{"compound": "SiO2 with the LAU topology at 385 K and 3 bar", "system": "Xe, single gas", "method": "The DFT code (rVV10)", "barrier to molecular transport through the crystal [RT]": 7.80, "log10(KH [mmol g⁻¹ bar⁻¹])": 1.57}